DFT results

According to r²SCAN, argon trapped by the titanium vacancy in Ti5Si3 (#193) (energetically preferred Ti site, 5 Ti and 3 Si in the coordination shell of Ar) has a shortest Ar-Ti distance of 2.51 Å, a shortest Ar-Si distance of 2.97 Å and a distance of Ar from the nearest ideal Ti site (a vacated one) of 1.65 Å.